Calculations on Mg₅In₄Sn (P4/mmm) with r²SCAN yield a spectral reflectance R(λ) at 450 nm of 82 %, a spectral reflectance R(λ) at 550 nm of 85 %, a spectral reflectance R(λ) at 633 nm of 80 % and a spectral reflectance R(λ) at 650 nm of 78 %.